Simulation summary

* Magnéli phase tetravanadium heptoxide: HSE06 hybrid DFT phonon MFP at 50% of cumulative κL at room temperature from the HSE06 Boltzmann transport equation 56.1 nm, four-phonon scattering fraction for heat-carrying phonons at room temperature (BTE, HSE06) 2.5 %
* ZnCrTi(PO4)3 (R3c): r2SCAN+U MFP above which phonons contribute half of κL at room temperature from the Boltzmann transport equation with r²SCAN+U 15.6 nm, four-phonon contribution to the total scattering rate of heat-carrying phonons at room temperature (BTE, r2SCAN+U) 16.9 %
* Ru2Al3 (I4/mmm), gap: HSE06, wavelength: 193, period: 100, width: 30, height: 150: r2SCAN, with independent particles film refractive index at 193 nm 2.60, film k at 193 nm 2.16
* Cu3AsTe4 (I-42m): r2SCAN meta-GGA formation energy -0.06 eV/atom
* Sr2Ta2O7 (Cmcm): HSE06 hybrid DFT computed Eg^dir 4.50 eV, computed band gap in the presence of spin-orbit coupling 4.47 eV, density 6.99 g/cc, energy above the convex hull of competing phases -21 meV per atom; vs expt.: band gap = 4.55 eV (powder), band gap = 4.5 eV
* Ga4Al2O9 (P-3c1): r2SCAN with independent particles and HSE06's gap Abbe number Vd 61.0, spread of the absorption onset energy E_onset between polarisations 0.06 eV, IPA optical dielectric constant 3.41, photovoltaic efficiency limit for an absorber thickness of 500 nm 0.0 %, linear absorption coefficient at a wavelength of 589 nm 0.00 per μm
* (101)-oriented NaIrIn5 surface (P4/mmm): r2SCAN meta-GGA vacuum work function 3.43 eV
* V3MoO6 (R3), double counting: fixed, kelvin: 600: r2SCAN+DMFT at 600 K with a fixed double counting spectral weight on magnetic ions normalised to the total at the poorer edge of the DMFT energy gap, assigned 0 if there is no gap or a broad band sets it 0.00 %
* BaSb3 (C2/m): r2SCAN, calibrated isomer shift δ(¹²¹Sb) -1.31 mm/s
* Mg2ZrN2 (P-3m1): r2SCAN+rVV10 density 4.10 g/cc, energy above the convex hull of competing phases 97 meV per atom, E_coh per atom 5.08 eV/atom, D(EF) 0.24 per eV per atom
* Sc2NiS (R-3m): r2SCAN meta-GGA volume 17.7 Å^3/atom
* La2YC (P-3m1): r2SCAN meta-GGA modulus of rigidity 20 GPa, modulus of elasticity in tension 51 GPa
* Ba5Ta4O15 (P-3m1): G0W0@r2SCAN (with r2SCAN's spin-orbit coupling added) computed minimum direct band gap (G0W0+SOC) 5.08 eV, computed G₀W₀+SOC gap difference Eg(direct) − Eg(fundamental) 0.02 eV
* ilmenite-type cadmium titanium oxide, temperature: 300, mass of: Cd, mass: 65.4: Boltzmann equation in r2SCAN+rVV10, with Cd's mass set to 65.4 r2SCAN Boltzmann-transport lattice thermal conductivity κ_lat at room temperature, averaged over x, y and z, with the mass of one element artificially changed 7.71 W/m·K, maximum directional κL at room temperature from the r2SCAN phonon Boltzmann transport equation with one element's mass modified 8.28 W/m·K, lattice thermal conductivity along the least conductive direction at room temperature (BTE, r2SCAN, one element's atomic mass modified) 6.59 W/m·K, κ_lat anisotropy ratio (max/min) at room temperature from the r2SCAN phonon BTE with mass substitution on a single element 1.26, isotopically pure average lattice thermal conductivity at room temperature (r2SCAN, BTE, one element's mass changed) 7.76 W/m·K, average phonon linewidth-to-frequency ratio at room temperature from the r2SCAN Boltzmann transport equation with the mass of one element modified 2.65 %
* cuprous sulfate (Fddd): DD-r2SCANH with spin-orbit coupling computed Eg 4.10 eV
* Zn5In2Te8 (C2), temperature: 300, grain: 20: r2SCAN meta-GGA r2SCAN BTE lattice thermal conductivity along c at room temperature 4.94 W/m·K